Simulation summary

r2SCAN+U run on CsPb2MoF8 [P-1] finished: effective mass of holes at an angle of 2° to [110] = 19 mₑ